Simulation summary

Cd3SiS (P3m1) by revPBE -> formation enthalpy 0.09 eV atom⁻¹
Ga3Al3N4As2 (Pmm2), +1% uniaxial strain along [010] by DFT (r2SCAN) -> atomic volume 14.2 Å3/atom
BiSbTe3 (P3m1), +4.5% uniaxial strain along [11-20] by rev-vdW-DF2 -> atomic volume 34.1 Å3/atom
Cd2As2O7 (C2/m), on the lattice of Mg2As2O7 by DFT (r2SCAN) -> hole conductivity effective mass (directional harmonic mean) 1.490 mₑ
intermetallic CoNi2Fe2 (R3m) by DFT (PBEsol) -> net magnetic moment μ 1.57 Bohr magnetons per atom
In3Al2GaSe4Te2, two-dimensional structure, +3% uniaxial strain along a shortest lattice vector, other dimensions held by PBE0@PBE -> ionization energy 6.42 eV
Fe5CuSe6 (iron copper selenide) (R-3), +1.5% biaxial strain in the (0001) plane, other dimensions held by DFT (PBE) -> density of states N(E) averaged over approximately E_F ± 0.4 eV 0.995 states/eV per atom, spin polarisation near the Fermi level -37.58 %, largest local magnetic moment (spin contribution) 2.558 μB, strain energy 3.459 meV/atom, avg. in-plane stress (+ = tension) 2.170 GPa
cinnabar-type HgSe (P3_221), +0.75% biaxial strain in the (0001) plane by PBE+D3(BJ) -> unit-cell parameter a 4.312 angstrom, unit-cell parameter c 9.710 angstrom, mass density 8.906 g/cm3, average nearest-neighbor distance 2.551 angstrom, min. Hg–1NN distance 2.551 angstrom, longest Hg–X distance (X = first-shell neighbor) 2.551 angstrom [measured: unstrained HgSe (sphalerite, F-43m): density 8.25 g/cm³]
RbMnSb (rubidium manganese antimonide) (P4/nmm), +3% biaxial strain in the (001) plane by DFT (PBE) -> computed E_g^dir 0.855 eV
WTaS4 (tungsten tantalum sulfide) (P-6m2) by r²SCAN+rVV10 -> density of states N(E) averaged over approximately E_F ± 0.2 eV 0.373 states/eV per atom
GdB2C2 (P4/mbm) by DFT (PBE) -> net magnetic moment μ 1.39 Bohr magnetons per atom
ordered VSe1.5Te0.5, two-dimensional structure, -2.4% biaxial strain in its plane by MACE-MPA-0 (machine-learned potential) -> strain energy 10.48 meV/atom, avg. in-plane σ_2D (tension > 0) -2.229 N/m
intermetallic Pt3Cu (Pmmm), -2.4% uniaxial strain along [001] by SCAN -> computed band-gap energy 0.00 eV
HfWTi2Si4 (hafnium tungsten titanium silicide) (Pm) by DFT (PBE) -> computed band-gap energy 0.00 eV
wurtzite CdSe (P6_3mc), +2% uniaxial strain along [0001] by DFT (PBEsol) -> strain energy 1.841 meV/atom, uniaxial tensile stress (negative in compression) 1.197 GPa
CdZn5S5Te (P3m1) by MACE-MPA-0 (machine-learned potential) -> second-order elastic constant C44 14.72 GPa, Hill-averaged Poisson ratio 0.342, isotropic aggregate V_P 4.317 km s⁻¹, isotropic aggregate V_S 2.117 km s⁻¹, Debye characteristic temperature from elastic data 251.5 K